Computed values

| Formula | Space group | System | Method | Result |
|---|---|---|---|---|
| MnCo2Pb | Fm-3m | - | PET-OMat-S (machine-learned potential) | lowest optical phonon frequency at Γ (imaginary shown as negative) 171.3 cm-1 |
| PbIn$_2$CaBr$_6$ | R3, No. 146 | +1.5% strain applied along the [0001] axis | sX-LDA | computed energy gap 3.41 eV |
| Zn$_2$NaKP$_2$ | P4mm, No. 99 | - | PBEsol | atomic volume 20.6 Å^3/atom |
| Zn$_2$HgCdS$_4$ | I$\bar{4}$, No. 82 | - | r2SCAN+D3(BJ) | average electron effective mass 0.15 m_e |
| CaBaN$_{12}$ | Pm, No. 6 | - | PBEsol | bulk modulus K 38 GPa |
| Ti$_3$Si | Pmmn, No. 59 | - | PET-OMat-S (machine-learned potential) | atomic volume 15.6 Å^3/atom |
| SrBaSi | F$\bar{4}$3m, No. 216 | - | HSE12 | average electron effective mass 0.96 m_e |
| GaGd$_3$O$_6$ | R3, No. 146 | - | r2SCAN | Hill-averaged shear modulus G$_H$ 56.97 GPa; aggregate Young's modulus Y (VRH) 151.1 GPa; maximum zone-centre vibrational frequency of the computational cell 618.5 cm-1; highest spin moment of any atom 6.925 μB; Ga$_2$O$_3$–Gd$_2$O$_3$ mixing energy (R$\bar{3}$c endmembers as reference) 65.53 meV/atom; Poisson's ratio ν$_H$ in the Hill approximation 0.326 |
| ZnNiV$_4$ | P4/mmm, No. 123 | - | LDA (VWN) | near-Fermi-level density of states (DOS, window half-width ≈ 0.2 eV) 0.997 states/eV per atom |
| K4BaSnSe2Te2 | Pm | - | r2SCAN+rVV10+SOC | ΔE$_f$ -1.17 eV per atom |
| CrNb$_5$ | Cmmm, No. 65 | - | MACE-MPA-0 (machine-learned potential) | lowest optical phonon frequency at Γ (imaginary shown as negative) 112.1 cm-1 |
| Nb$_4$Al | C2/m, No. 12 | - | PBEsol | elastic-constant Debye temperature T$_D$ 326.3 K |